{"compound": "Ru(0001), with a quarter layer of O in hcp hollows (2×2)", "system": "C atom (bonded to 2 H and 2 C) of intact adsorbed EtCOOH, coverage 0.99 per nm²", "method": "r²SCAN on r²SCAN+rVV10 geometries", "Bader charge of C (ground state) [e]": 0.11}
{"compound": "one Hf atom on a free-standing pristine MoS₂ monolayer with the trigonal prismatic 1H structure", "method": "rev-vdW-DF2 on r²SCAN+rVV10 geometries", "remark": "not checked against measurements; a trap on the path costs more to leave; assumes that the spin changes freely", "barrier to pass through the sheet from where it lands [eV]": 2.41}
{"compound": "BPSG dielectric containing three boron and two phosphorus atoms per 14 silicon atoms (represented by Si₂₈B₆P₄O₇₅)", "system": "one Ne atom, most stable site in a single supercell, center 2.86 Å from the nearest unperturbed host atom, shortest guest–host distance d(Ne–O) = 2.88 Å, static", "method": "r²SCAN+rVV10", "remark": "the glass is a bond-switching model", "Bader charge of Ne [e]": -0.01, "largest displacement of an atom of the glass [Å]": 0.02, "strain energy of the glass [eV]": 0.00}
{"compound": "Co/Al(111) (single adatom, B step, triangular microfacet)", "method": "PBEsol", "remark": "the same calculation in r2SCAN+rVV10 missed its lab check on metal adatoms; the adatom is metastable, as it's lower once it enters or rearranges the surface", "adsorption energy at the step's foot, from the free atom (negative if bound) [eV]": -5.687}
{"compound": "the aqueous oxidation of the Ge-Si bond of Ge(OSiH3)2(SiH3)-SiH3 (a cluster model of SiGe under its native oxide) by peracetic acid", "system": "3 further explicit waters, etchant at 1 mol/L, multistep oxidation", "method": "PBE0-D3(BJ)/SMD//B3LYP-D4", "remark": "this method missed its lab check; ωB97M-V's barriers for Ge and SiGe are far above those from measured etch rates", "Gibbs energy barrier at 25 °C (largest rise from the reactants or any minimum reached first) [kJ/mol]": 77.6, "log10 of the Eyring rate per bond in s⁻¹ (25 °C, 1 mol/L of etchant)": -0.8}
{"compound": "missing oxygen atom in amorphous In-Ga-Zn oxide with In, Ga and Zn in the atomic ratio 2:1:1", "system": "structure 8, 171 atoms per cell", "method": "HSE06 (relaxed in HSE06) + transition-state theory with r²SCAN prefactors", "remark": "a learned potential made the glass; not checked against measurements", "activation energy of the defect's diffusivity (charge +2, 100 to 400 °C) [eV]": 1.58, "log10 of the diffusivity's Arrhenius prefactor in cm²/s (charge +2, 100 to 400 °C)": -2.1}
{"compound": "bixbyite In₂O₃", "system": "Si_In-N_O pair, q = 0, 6-fold coordinated In site, host In–O bond lengths 2.13–2.23 Å", "method": "r2SCAN", "remark": "such values missed their lab check, which had only other elements", "initial-state In 3d binding-energy shift from the perfect crystal (one atom 2.7 Å from the defect's centre) [eV]": -0.41, "initial-state In 3d binding-energy shift from the perfect crystal (one atom 2.8 Å from the defect's centre, the lower in value of 2 sorts there) [eV]": -0.21, "initial-state In 3d binding-energy shift from the perfect crystal (one atom 2.8 Å from the defect's centre, the higher in value of 2 sorts there) [eV]": -0.14, "initial-state In 3d binding-energy shift from the perfect crystal (one atom 3.8 Å from the defect's centre) [eV]": 0.42, "initial-state In 3d binding-energy shift from the perfect crystal (one atom 3.9 Å from the defect's centre) [eV]": 0.40}
{"compound": "Ga(SiH₃)₂⁺ + SiH₃ + 2e⁻ channel in electron ionization of gas-phase Ga(SiH₃)₃", "method": "PBE0-D3(BJ)//ωB97X-D3(BJ)", "remark": "not checked against measurements", "thermochemical threshold energy at 0 K [eV]": 9.00}